Calculations on rhombohedral CdCN2 (01-12) with a rhombohedral GeSb2Te4 (0001) overlayer with r²SCAN+rVV10 with HSE06 band edges yield a valence-band offset (GeSb2Te4 minus CdCN2) of 0.96 eV.
With r²SCAN+rVV10, we obtain for tetragonal AlInAs2 (001) [zincblende (100)] with a cubic CdSe (100) overlayer, lattice match 4 (remark: not checked against measurements) a valence-band offset (CdSe minus AlInAs2) of -0.44 eV and a conduction-band offset (CdSe minus AlInAs2) of -0.66 eV.
Calculations on Fd-3m Ge(110) on I-42d MgSiAs2(110), fit 3 with r²SCAN+rVV10 (remark: this method missed its lab check) yield a valence-band offset (Ge minus MgSiAs2) of 1.03 eV and a conduction-band offset (Ge minus MgSiAs2) of -0.05 eV.
Calculations on rhombohedral YOF (0001) with a tetragonal SnO (001) overlayer with r²SCAN+rVV10 with HSE06 band edges yield a valence-band offset (SnO minus YOF) of 3.31 eV and a conduction-band offset (SnO minus YOF) of -3.10 eV.